BiPtRaO6 (P312), neutral point defect Vac_O, 27-atom cell, from the pure elements
functional: r2SCAN+rVV10
formation enthalpy: 1.0 eV

AuHS (Aem2), neutral point defect Vac_Au, 48-atom cell, from the pure elements
functional: r2SCAN+D3(BJ)
remark: doubtful
formation enthalpy: 1.0 eV

Sr2PbO4-type cadmium stannate, neutral point defect Vac_O (5-fold site), 28-atom cell, from the pure elements
functional: DFT (PBEsol)
formation enthalpy: 3.4 eV

Zr2Hf2N3 (P-1), neutral point defect Vac_Zr, 28-atom cell, from the pure elements
functional: r2SCAN+SOC
remark: doubtful: it includes the strain energy of another functional's geometry
formation enthalpy: 3.0 eV

ordered GaP0.25As0.75 (P3m1), neutral point defect Vac_As (site 2 of 6), 48-atom cell, from the pure elements
functional: DFT (PBEsol)
remark: doubtful
formation enthalpy: 3.1 eV

PbC2N2S2 (C2/c), neutral point defect N_i, 28-atom cell, from the pure elements
functional: SevenNet-l3i5 (machine-learned potential)
formation enthalpy: 1.4 eV

AgPt4 (R-3m), neutral point defect Vac_Pt (next to 12 Pt), 35-atom cell, Ag-rich
functional: r2SCAN meta-GGA
formation enthalpy: 0.5 eV

GaBNP (Pmc21), neutral point defect Vac_N, 32-atom cell, from the pure elements
functional: HSE06 hybrid DFT
remark: doubtful: it includes the strain energy of another functional's geometry
formation enthalpy: 2.9 eV

LaTiO3 (lanthanum titanium trioxide) (R-3c), neutral point defect He_i, 30-atom cell, from the pure elements
functional: BEEF-vdW
remark: doubtful: it includes the strain energy of another functional's geometry
formation enthalpy: 2.4 eV

Fe3W2P (P63/mmc), neutral point defect Vac_P, 36-atom cell, from the pure elements
functional: r2SCAN meta-GGA
formation enthalpy: 2.8 eV

Mo3TaSe6Te2 (P1), neutral point defect Mo_i, 24-atom cell, from the pure elements
functional: SevenNet-l3i5 (machine-learned potential)
remark: doubtful: it includes the strain energy of another functional's geometry
formation enthalpy: 1.6 eV

Sr2IrGe (Amm2), neutral Ir vacancy, 32-atom cell, from the pure elements
functional: r2SCAN meta-GGA
remark: doubtful: it includes the strain energy of another functional's geometry
formation enthalpy: 1.0 eV